DFT results

With r²SCAN, we obtain for an O atom (bonded to 1 In and 2 Zn; 2.91 Å from the defect) at two interstitial H from a split H2 (charge 0; as one H on metal and a hydroxyl; the metals nearest to either H are Zn at 1.6 Å, Zn at 2.4 Å, Zn at 2.5 Å, In at 2.6 Å and In at 2.7 Å) in amorphous In-Zn-O with In:Zn = 1:5 (remark: not checked against measurements; a learned potential made the glass; includes a lasting rearrangement of the glass; with the core hole its sign may differ) an initial-state O 1s binding-energy shift (relative to its element's mean in the defect-free film) of -0.84 eV and an initial-state O 1s binding-energy shift (relative to the same atom without the defect) of -0.28 eV.

Calculations on an N atom (in C6H18N3Zr; bonded to 2 C and Zr; one of 3 alike) of the adsorbed product of the step O-H* + Zr(NMe2)4 → O-Zr(NMe2)3* + HNMe2 on a-HfO2 with OH coverage of 6.7 nm⁻² (0.84 nm⁻² coverage) with PBEsol ΔSCF on r²SCAN+rVV10 geometries (remark: not checked against measurements; one small patch, and a learned potential made the glass; the product may have lower forms) yield a core-level N 1s binding-energy shift (relative to N bonded to 2 C and Zr in gaseous Zr(NMe2)4) of -1.03 eV.

With r²SCAN with a full core hole, we obtain for an O atom (neighbours Ga at 1.91 Å (which has 4 O), In at 2.18 Å (5 O), In at 2.22 Å (6 O), In at 2.23 Å (6 O)) in a-InGaZnO4 at a low density of 5.24 g/cm³ (undefected host, quenched structure no. 8, broadening width 1 eV, energies corrected to reproduce the experimental peak in ZnO) (remark: such values missed their lab check; a learned potential made the glass) an onset of the O K-edge absorption (where the cross-section reaches 0.25 Mb) of 532.05 eV, a centroid of the O K-edge absorption (over 528 to 548 eV) of 538.35 eV, a peak energy of the O K-edge absorption (1st of 2 peaks) of 534.5 eV and a peak energy of the O K-edge absorption (2nd of 2 peaks) of 537.9 eV.

Calculations on Ba on Mg's site in rutile MgF2 (P42/mnm) with r²SCAN yield a distance from the Ba atom to its nearest neighbour, F (charge +1) of 2.39 Å, a displacement of the Ba atom from the lattice site (charge +1) of 0.39 Å, a distance from the Ba atom to its nearest neighbour, F (charge 0) of 2.37 Å and a displacement of the Ba atom from the lattice site (charge 0) of 0.23 Å.

With r²SCAN+rVV10, we obtain for polar Pca2₁ HfO2 with anion-site N at 3.12% and charge-compensating O vacancies at 1.56% of the O sites ((111) film at +2% biaxial strain, Hf32O61N2 cell, lowest unconstrained path found for polarization reversal in 32 formula units) (remark: not checked against measurements) a switching barrier of 37.1 meV per formula unit.

Calculations on N_O-F complex near the a-HfO2/a-In2O3 interface (2.3 Å from interface 1 on the amorphous In2O3 side) with HSE (remark: one site in one model; a metastable level; the glass itself may hold the carrier; includes a wider rearrangement of the stack; an unsure charge correction; its depth differs with its charge; this method missed its lab check) yield a transition level above valence band of amorphous In2O3 (+6/+5) of 1.50 eV.

Calculations on Ir migration by the interstitial mechanism in Ti5Si3 (P63/mcm) with RPBE on r²SCAN geometries (remark: not checked against measurements; a structure wasn't relaxed in its final electronic state) yield a migration barrier (along [001]) of 0.36 eV, a migration barrier (in all three dimensions) of 2.30 eV and a solution energy at the highest saddle (against bulk Ir) of 0.92 eV.

Calculations on a shorted capacitor of polar (Pca21) Hf0.5Zr0.5O2 (111) between Rh(111) electrodes (6 cation planes thick, ordered alloy, fcc Rh strained to fit the film, abrupt single-domain model, polarization counted from cubic fluorite, with 1/2 O removed for each outermost cation at its top interface, polarized toward the top interface) with r²SCAN+rVV10 (remark: not checked against measurements) yield an out-of-plane electric field in the film (negative if it opposes the polarization) of -0.8 MV/cm.

With LAK on r²SCAN geometries, we obtain for an In atom (neighbours O at 2.16, 2.16, 2.24, 2.25 and 2.34 Å; H at 1.87 Å; nearest metal Zn at 3.15 Å; 1.87 Å from the defect) at an O vacancy holding two H (charge 0; as two H on metals; the missing O was bonded to 3 In; nearest metals In at 1.8 Å, In at 2.2 Å, In at 2.3 Å, In at 3.1 Å and In at 3.3 Å) in amorphous In-Zn-O with In:Zn = 5:1 (remark: such values missed their lab check, which had only other elements; a learned potential made the glass; includes a lasting rearrangement of the glass) a quadrupole coupling C_Q of ¹¹⁵In of 176 MHz and a field-gradient asymmetry η of 0.35.

Calculations on the gas-phase abstraction Rh(EtCp)(cod) + CH3 → Rh(cyclo[CH2CH2CHCHCH2CHCHCH])(EtCp) + CH4 (cod: 1,5-cyclooctadiene) with ωB97X-D3(BJ) yield an activation entropy at 298 K and 1 bar (from separated reactants, doublet path) of -135.4 J/(mol K) and a zero-point contribution to the activation enthalpy (from separated reactants, doublet path) of -3.5 kJ/mol.

Calculations on 2H-phase WSe2 (P63/mmc) with 2.08% P-for-Se substitution (dopant concentration 6.7×10²⁰ cm⁻³) (periodically doped bulk layered solid, neutral dopants, cell held at the pristine r2SCAN+rVV10 size and shape, no spin-orbit interaction) with TASK on r²SCAN+rVV10 geometries (remark: not checked against measurements; the sampled k-points may miss some valleys) yield a Fermi level below the valence band edge (undoped host with as many holes in jellium) of 0.300 eV.

With r²SCAN+rVV10, we obtain for the etch step (*Ge)2(*SiCl)GeCl → (*Ge)2GeCl2 + *Si (Cl moving from its neighbour; once the site has reacted with 1 Cl2) on bare Si0.5Ge0.5(100), with buckled dimers (p(2×2)) (1.22 nm² cell) (remark: this method missed its lab check on barriers; one random arrangement of the alloy; other bonds change too; the product isn't quite the equation's) a reverse barrier of 1.70 eV.